Simulation summary

At the r2SCAN meta-GGA level, Y6CoTe2 (Amm2) (no spin) shows a theoretical density of 5.85 g/cm3, an atomisation energy per atom of 4.48 eV atom⁻¹ and a DOS(E_F) of 1.10 per eV per atom.
According to r2SCAN meta-GGA, CsKFe2S4 (P-1) has a theoretical density of 3.11 g/cm3, an energy relative to the most stable decomposition products of 2 meV per atom and an atomisation energy per atom of 3.90 eV atom⁻¹.
At the r2SCAN+D4 level, HClO3 (P1) shows a theoretical density of 1.96 g/cm3 and an energy relative to the most stable decomposition products of 272 meV per atom.
According to r2SCAN+rVV10, cubic RbSnI3 has a theoretical density of 4.20 g/cm3, an energy relative to the most stable decomposition products of 67 meV per atom and an atomisation energy per atom of 2.69 eV atom⁻¹.
According to r2SCAN meta-GGA, tetragonal Ac2 Cu1 O4 (I4/mmm, No. 139) has a theoretical density of 8.75 g/cm3, an energy relative to the most stable decomposition products of 17 meV per atom and an atomisation energy per atom of 5.98 eV atom⁻¹.
According to r2SCAN meta-GGA, CaPrMn2O6 (P21/m) has a theoretical density of 5.79 g/cm3, an energy relative to the most stable decomposition products of -9 meV per atom and a DOS(E_F) of 0.14 per eV per atom.
According to r2SCAN+rVV10, Bi2PoS2 (P21/c) has a theoretical density of 7.70 g/cm3, an energy relative to the most stable decomposition products of 97 meV per atom and an atomisation energy per atom of 3.00 eV atom⁻¹.
At the r2SCAN meta-GGA level, cubic BaSnO3 (Pm-3m) shows a theoretical density of 7.16 g/cm3, an energy relative to the most stable decomposition products of -36 meV per atom and an atomisation energy per atom of 5.23 eV atom⁻¹. In the lab, it shows a density of 7.24 g/cm³.